DFT results

Within r2SCAN-D4//ωB97X-D3(BJ), gaseous GeCl3(OtBu) (name: (tert-butoxy)trichlorogermane) (remark: not checked against measurements; the ion is at best metastable) is found to have an adiabatic ionization energy of 9.38 eV.